Simulation summary

Au at an Ti site in a-Ti42Si8N50, averaged over sites | DFT-r2SCAN (remark: not checked against measurements; a learned potential made the glass; some hops don't start from their lowest state; other atoms move most in some hops; only 1 site gave a value; sites were chosen for an easy hop of the host's atom) | activation energy of the vacancy hop relative to that of Ti itself (difference in barriers minus vacancy binding) 0.77 eV